gaseous Al2Me6, name: trimethylaluminium dimer
functional: binary-encounter-Bethe (BEB) theory on Hartree-Fock orbitals with an ωB97M-V threshold
remark: not checked against measurements
electron-impact ionization rate constant (Maxwellian EEDF, T_e = 2 eV): 5.4e-16 m³/s
electron-impact ionization rate constant (Maxwellian EEDF, T_e = 3 eV): 4.6e-15 m³/s
electron-impact ionization rate constant (Maxwellian EEDF, T_e = 5 eV): 3.1e-14 m³/s
electron-impact ionization rate constant (Maxwellian EEDF, T_e = 10 eV): 1.7e-13 m³/s

gaseous Hhfac, name: hexafluoroacetylacetone (enol)
functional: binary-encounter-Bethe (BEB) theory on Hartree-Fock orbitals with an ωB97M-V threshold
remark: not checked against measurements
electron-impact ionization rate constant (Maxwellian EEDF, T_e = 2 eV): 8.5e-17 m³/s
electron-impact ionization rate constant (Maxwellian EEDF, T_e = 3 eV): 8.5e-16 m³/s
electron-impact ionization rate constant (Maxwellian EEDF, T_e = 5 eV): 7.6e-15 m³/s
electron-impact ionization rate constant (Maxwellian EEDF, T_e = 10 eV): 5.8e-14 m³/s

gaseous AlCl(OiPr), name: chloro(isopropoxo)aluminium
functional: binary-encounter-Bethe (BEB) theory on Hartree-Fock orbitals with an ωB97M-V threshold
remark: not checked against measurements
electron-impact ionization rate constant (Maxwellian EEDF, T_e = 2 eV): 4.2e-16 m³/s
electron-impact ionization rate constant (Maxwellian EEDF, T_e = 3 eV): 3e-15 m³/s
electron-impact ionization rate constant (Maxwellian EEDF, T_e = 5 eV): 1.9e-14 m³/s
electron-impact ionization rate constant (Maxwellian EEDF, T_e = 10 eV): 1e-13 m³/s

gaseous AlI3, name: aluminium triiodide
functional: binary-encounter-Bethe (BEB) theory on Hartree-Fock orbitals with an ωB97M-V threshold
remark: not checked against measurements
electron-impact ionization rate constant (Maxwellian EEDF, T_e = 2 eV): 7.9e-16 m³/s
electron-impact ionization rate constant (Maxwellian EEDF, T_e = 3 eV): 6.2e-15 m³/s
electron-impact ionization rate constant (Maxwellian EEDF, T_e = 5 eV): 3.6e-14 m³/s
electron-impact ionization rate constant (Maxwellian EEDF, T_e = 10 eV): 1.6e-13 m³/s

gaseous AlF2(NH2), name: amidodifluoroaluminium
functional: binary-encounter-Bethe (BEB) theory on Hartree-Fock orbitals with an ωB97M-V threshold
remark: not checked against measurements
electron-impact ionization rate constant (Maxwellian EEDF, T_e = 2 eV): 6.8e-17 m³/s
electron-impact ionization rate constant (Maxwellian EEDF, T_e = 3 eV): 6.4e-16 m³/s
electron-impact ionization rate constant (Maxwellian EEDF, T_e = 5 eV): 5.1e-15 m³/s
electron-impact ionization rate constant (Maxwellian EEDF, T_e = 10 eV): 3.3e-14 m³/s

gaseous MoCpMe(CO)3, name: tricarbonyl(cyclopentadienyl)(methyl)molybdenum
functional: binary-encounter-Bethe (BEB) theory on Hartree-Fock orbitals with an ωB97M-V threshold
remark: not checked against measurements; Hartree-Fock's electronic state may differ from DFT's
electron-impact ionization rate constant (Maxwellian EEDF, T_e = 2 eV): 1e-15 m³/s
electron-impact ionization rate constant (Maxwellian EEDF, T_e = 3 eV): 6.3e-15 m³/s
electron-impact ionization rate constant (Maxwellian EEDF, T_e = 5 eV): 3.5e-14 m³/s
electron-impact ionization rate constant (Maxwellian EEDF, T_e = 10 eV): 1.7e-13 m³/s

gaseous SiCl3(OAc), name: (acetato)trichlorosilane
functional: binary-encounter-Bethe (BEB) theory on Hartree-Fock orbitals with an ωB97M-V threshold
remark: not checked against measurements
electron-impact ionization rate constant (Maxwellian EEDF, T_e = 2 eV): 1.8e-16 m³/s
electron-impact ionization rate constant (Maxwellian EEDF, T_e = 3 eV): 2e-15 m³/s
electron-impact ionization rate constant (Maxwellian EEDF, T_e = 5 eV): 1.6e-14 m³/s
electron-impact ionization rate constant (Maxwellian EEDF, T_e = 10 eV): 1e-13 m³/s

gaseous WOF4, name: tetrafluorooxotungsten
functional: binary-encounter-Bethe (BEB) theory on Hartree-Fock orbitals with an ωB97M-V threshold
remark: not checked against measurements; Hartree-Fock's electronic state may differ from DFT's
electron-impact ionization rate constant (Maxwellian EEDF, T_e = 2 eV): 1.4e-17 m³/s
electron-impact ionization rate constant (Maxwellian EEDF, T_e = 3 eV): 2.5e-16 m³/s
electron-impact ionization rate constant (Maxwellian EEDF, T_e = 5 eV): 3.2e-15 m³/s
electron-impact ionization rate constant (Maxwellian EEDF, T_e = 10 eV): 2.9e-14 m³/s

gaseous ReBr5, name: rhenium pentabromide
functional: binary-encounter-Bethe (BEB) theory on Hartree-Fock orbitals with an ωB97M-V threshold
remark: not checked against measurements; its ionization threshold is unsure; Hartree-Fock's electronic state may differ from DFT's
electron-impact ionization rate constant (Maxwellian EEDF, T_e = 2 eV): 8.3e-16 m³/s
electron-impact ionization rate constant (Maxwellian EEDF, T_e = 3 eV): 6.4e-15 m³/s
electron-impact ionization rate constant (Maxwellian EEDF, T_e = 5 eV): 3.9e-14 m³/s
electron-impact ionization rate constant (Maxwellian EEDF, T_e = 10 eV): 1.9e-13 m³/s

gaseous Al(OAc)2, name: bis(acetato)aluminium
functional: binary-encounter-Bethe (BEB) theory on Hartree-Fock orbitals with an ωB97M-V threshold
remark: not checked against measurements
electron-impact ionization rate constant (Maxwellian EEDF, T_e = 2 eV): 7.5e-16 m³/s
electron-impact ionization rate constant (Maxwellian EEDF, T_e = 3 eV): 3.7e-15 m³/s
electron-impact ionization rate constant (Maxwellian EEDF, T_e = 5 eV): 1.9e-14 m³/s
electron-impact ionization rate constant (Maxwellian EEDF, T_e = 10 eV): 9.6e-14 m³/s

gaseous CF3CH2CF3, name: 1,1,1,3,3,3-hexafluoropropane
functional: binary-encounter-Bethe (BEB) theory on Hartree-Fock orbitals with an ωB97M-V threshold
remark: not checked against measurements; its ionization threshold is unsure
electron-impact ionization rate constant (Maxwellian EEDF, T_e = 2 eV): 1.2e-17 m³/s
electron-impact ionization rate constant (Maxwellian EEDF, T_e = 3 eV): 2.4e-16 m³/s
electron-impact ionization rate constant (Maxwellian EEDF, T_e = 5 eV): 3.4e-15 m³/s
electron-impact ionization rate constant (Maxwellian EEDF, T_e = 10 eV): 3.3e-14 m³/s

gaseous HfCp2(NH2), name: amidobis(cyclopentadienyl)hafnium
functional: binary-encounter-Bethe (BEB) theory on Hartree-Fock orbitals with an ωB97M-V threshold
remark: not checked against measurements; Hartree-Fock's electronic state may differ from DFT's
electron-impact ionization rate constant (Maxwellian EEDF, T_e = 2 eV): 2.9e-15 m³/s
electron-impact ionization rate constant (Maxwellian EEDF, T_e = 3 eV): 1.3e-14 m³/s
electron-impact ionization rate constant (Maxwellian EEDF, T_e = 5 eV): 5.6e-14 m³/s
electron-impact ionization rate constant (Maxwellian EEDF, T_e = 10 eV): 2.3e-13 m³/s

gaseous GaCl2(StBu), name: (tert-butanethiolato)dichlorogallium
functional: binary-encounter-Bethe (BEB) theory on Hartree-Fock orbitals with an ωB97M-V threshold
remark: not checked against measurements
electron-impact ionization rate constant (Maxwellian EEDF, T_e = 2 eV): 4.1e-16 m³/s
electron-impact ionization rate constant (Maxwellian EEDF, T_e = 3 eV): 3.7e-15 m³/s
electron-impact ionization rate constant (Maxwellian EEDF, T_e = 5 eV): 2.7e-14 m³/s
electron-impact ionization rate constant (Maxwellian EEDF, T_e = 10 eV): 1.5e-13 m³/s

gaseous C6H5Br, name: bromobenzene
functional: binary-encounter-Bethe (BEB) theory on Hartree-Fock orbitals with an ωB97M-V threshold
remark: not checked against measurements
electron-impact ionization rate constant (Maxwellian EEDF, T_e = 2 eV): 5.4e-16 m³/s
electron-impact ionization rate constant (Maxwellian EEDF, T_e = 3 eV): 3.9e-15 m³/s
electron-impact ionization rate constant (Maxwellian EEDF, T_e = 5 eV): 2.3e-14 m³/s
electron-impact ionization rate constant (Maxwellian EEDF, T_e = 10 eV): 1.1e-13 m³/s

gaseous Rh(O2CH)3, name: tris(formato)rhodium
functional: binary-encounter-Bethe (BEB) theory on Hartree-Fock orbitals with an ωB97M-V threshold
remark: not checked against measurements; its ionization threshold is unsure; Hartree-Fock's electronic state may differ from DFT's
electron-impact ionization rate constant (Maxwellian EEDF, T_e = 2 eV): 1.4e-16 m³/s
electron-impact ionization rate constant (Maxwellian EEDF, T_e = 3 eV): 1.4e-15 m³/s
electron-impact ionization rate constant (Maxwellian EEDF, T_e = 5 eV): 1.2e-14 m³/s
electron-impact ionization rate constant (Maxwellian EEDF, T_e = 10 eV): 8.3e-14 m³/s

gaseous ZnMe(NHMe), name: methyl(methylamido)zinc
functional: binary-encounter-Bethe (BEB) theory on Hartree-Fock orbitals with an ωB97M-V threshold
remark: not checked against measurements
electron-impact ionization rate constant (Maxwellian EEDF, T_e = 2 eV): 4.7e-16 m³/s
electron-impact ionization rate constant (Maxwellian EEDF, T_e = 3 eV): 3e-15 m³/s
electron-impact ionization rate constant (Maxwellian EEDF, T_e = 5 eV): 1.6e-14 m³/s
electron-impact ionization rate constant (Maxwellian EEDF, T_e = 10 eV): 7.9e-14 m³/s